First-principles data

| formula | case | method | remark | energy change on segregation from an interstitial site in bulk TaN (negative if energetically favourable) [eV] |
|---|---|---|---|---|
| (10-11) twin boundary of WC-structure TaN doped with Cu on an interstitial site | most energetically favourable interstice, solute density of one atom per 0.90 nm² | DFT (r2SCAN) | not checked against measurements | -2.90 |